Simulation summary

Sr2Ag2In3 (C2/m, no. 12)
functional: r²SCAN
perceptual lightness L*: 84
a*: 1
CIE b*: 5
C* (CIELAB color): 5

Tl3CuF6 (I4/mmm)
functional: r²SCAN+U
6s-projected electron count per Tl site in the occupied bands: 1.6
thallium 6s band centre (filled states only, valence band top at zero): -4.08 eV
6p-projected electron count per Tl site in the occupied bands: 0.5
thallium 6p band centre (filled states only, valence band top at zero): -4.96 eV
3d-projected electron count per Cu site in the occupied bands: 9.1
copper 3d band centre (filled states only, valence band top at zero): -4.11 eV

Ta2NbGe6 (C222, no. 21)
functional: r²SCAN
imaginary part of the interband dielectric function at 0.5 eV: 40
imaginary part of the interband dielectric function at 0.75 eV: 29
imaginary part of the interband dielectric function at 1 eV: 29
imaginary part of the interband dielectric function at 1.25 eV: 22
imaginary part of the interband dielectric function at 1.5 eV: 19
imaginary part of the interband dielectric function at 2 eV: 33

LaMg2Au4In (R-3m, no. 166)
functional: r²SCAN
nearest-neighbour bond length d(Mg–Au): 2.76 angstrom
nearest-neighbour bond length d(Au–In): 2.92 angstrom
nearest-neighbour bond length d(La–Au): 3.18 angstrom

ZrCuAu2Zn2 (P-3m1, no. 164)
functional: r²SCAN
electronic density of states N(EF) with SO coupling: 0.57 per eV per atom

Cs3Pb2US6 (C2/m, no. 12)
functional: r²SCAN+rVV10
heat of formation: -1.3 eV/atom

NiAuZn (P21/m, no. 11)
functional: r²SCAN
Zn quadrupolar coupling magnitude: 6.25 MHz
maximum zinc nuclear quadrupole resonance (NQR) frequency: 1.80 MHz

Sc5MgCu4 (P4/mmm, no. 123)
functional: r²SCAN
wavelength of the dip in reflectivity: 440 nm
reflectance R(λ_dip): 31 %